Computed values

## triclinic GeSiN$_{2}$O (P1, No. 1), ordered P1 structure with 64% unlike-atom pairs
r2SCAN+D3(BJ) results
remark: doubtful: it includes the strain energy of another functional's geometry
energy relative to the ordered Cm structure: 3.399 meV atom⁻¹

## triclinic Ge$_{2}$BiSbTe$_{5}$ (P1, No. 1), ordered P1 structure with 33% unlike-atom pairs
PBEsol+SOC results
remark: doubtful: it includes the strain energy of another functional's geometry
energy relative to the ordered Cm structure: -3.305 meV atom⁻¹